First-principles data

Calculations on rhombohedral Mn₂Sr₃O₈ [R-3m] with GGA-PBEsol yield an electron band mass of 1.60 m0.
With r²SCAN+D3(BJ), we obtain for orthorhombic Ga₃BP₃Bi [Amm2] an electron band mass of 0.19 m0.